Calculated properties

With r2SCAN, we obtain for an interstitial Zn atom in diamond-cubic Ge (space group Fd-3m, #227) a Bader charge of the Zn atom in charge state +2 of 0.56 e, a Bader charge of the Zn atom in charge state +1 of 0.38 e and a Bader charge of the Zn atom in charge state 0 of 0.16 e.
With HSE06-D3(BJ)//r2SCAN+rVV10, we obtain for the reaction SiHCl3(g) → SiCl3* + H* (dissociative adsorption; SiCl3 goes to the Ge atom and H to the Si atom) at the two atoms of one dimer (bare Si and bare Ge) on clean Si(001)-(2×1) (2.36 nm² simulation cell) (remark: r2SCAN+rVV10 missed its lab check on barriers) a barrier height referenced to the adsorbed state of 0.44 eV, a relative energy of the transition state (zero = separated reactants) of -0.14 eV, a reverse barrier of 2.20 eV and an overall barrier height, largest energy difference between any state and a later, higher one of 0.44 eV.
Calculations on the gas-phase reaction GaH2(NiPr2) → GaH2(NHiPr) + propene with ωB97M(2)//PBE0-D3(BJ) (remark: not checked against measurements) yield a reaction enthalpy at 298 K of 66.4 kJ mol⁻¹.
With RPBE//rev-vdW-DF2, we obtain for chlorine adatom layer on the silicon-terminated NiSi2(111) surface (periodic surface cell of 1.15 square nanometres) (remark: not checked against measurements; the surface itself rearranges) an E_f per adsorbate at 8.7 nm⁻² (average, referenced to Cl2(g)) of -1.51 eV, an E_f per adsorbate at 9.5 nm⁻² (average, referenced to Cl2(g)) of -1.38 eV and an E_f per adsorbate at 11.3 nm⁻² (average, referenced to Cl2(g)) of -1.18 eV.
With rev-vdW-DF2, we obtain for the conversion of adsorbed CH3C(O)CHCCH2 and adsorbed oxygen into adsorbed CH3C(O)CHCCH and adsorbed OH on Mo(321) a length of the breaking C-H bond in the transition state of 1.49 angstrom, a hydrogen-oxygen distance in the activated complex (bond being formed) of 1.27 angstrom, an absolute value of the transition-state imaginary frequency, frozen slab of 1461 cm⁻¹, a net Bader charge on the adsorbate in the activated complex of -2.46 e and a change in forward activation energy on including zero-point energy of -0.11 eV.
With HSE06 on r2SCAN geometries, we obtain for Ga on Si's site at the antiphase boundary on (110) in SiC (space group F-43m, #216) (laterally displaced from the ideal structure, net charge -1 e (e > 0)) (remark: not checked against measurements; the reference site may not be converged) a ΔE_seg (site adjacent to the fault plane, nearest position, negative = segregation favored) of 0.164 eV and an E_seg at the most stable site near the fault, negative for binding of -0.081 eV.
With HSE06, we obtain for Mn replacing In in bixbyite In2O3 (space group Ia-3, #206) (most stable configuration of each charge state) (remark: the supercell may bias an open shell's anisotropy; its two charges lie on unlike sites or axes; not checked against measurements) a Fermi level above EV at which the stable charge state changes between +1 and 0, for a hydrostatic volume change of -1.5% of 1.943 eV, a Fermi level above EV at which the stable charge state changes between +1 and 0, for a hydrostatic volume change of +1.5% of 1.790 eV, an ε(+1/0) − E_VBM at -2% (001) biaxial strain, lowest-energy orientation of 1.918 eV, an ε(+1/0) − E_VBM at +2% (001) biaxial strain, lowest-energy orientation of 1.699 eV, a CTL (+1/0) from the valence band edge at -1% strain, [110] uniaxial loading, most favourable orientation of 1.844 eV and a CTL (+1/0) from the valence band edge at +1% strain, [110] uniaxial loading, most favourable orientation of 1.814 eV.
Calculations on the reaction CH3NH2* → CH3* + NH2* on Ni(111) with r2SCAN+rVV10//rev-vdW-DF2 (remark: not checked against measurements) yield an energy change of the surface reaction, each species adsorbed on its own of -0.22 eV.